tetragonal CoMnMoSc [P4mm, No. 99]
functional: PBEsol
magnetic moment: 0.27 μ_B/atom

hexagonal CoCu [P6̄m2, No. 187], +1.6% [112̄0] uniaxial strain
functional: PBE
magnetic moment: 0.80 μ_B/atom

Fe3Co2Mn [P4/mmm]
functional: WC
magnetic moment: 2.01 μ_B/atom

rhombohedral IrLiO₆Sr₃ [R3̄c, No. 167], ε_biax = +1% in the (0001) plane
functional: TPSS
magnetic moment: 0.18 μ_B/atom